DFT results

- Si–Br bond scission by OH⁻(aq) in the Si(SiH3)3–Br cluster representing a halogen-etched Si surface, reactants plus 2 explicit H2O, etchant conc. 1 M, direct non-adduct route: ωB97M-V/SMD//B3LYP-D4 (remark: this method missed its lab check; rough, as its top isn't a saddle) Gibbs energy of activation at 25 °C taken as the largest increase from the reactants or any preceding minimum 32.3 kJ mol⁻¹, log10 k (Eyring, per bond, k in s⁻¹, 25 °C, 1 M etchant) 7.1, log_10 of the per-bond second-order Eyring rate constant (M⁻¹ s⁻¹) at 25 °C in the dilute limit 7.1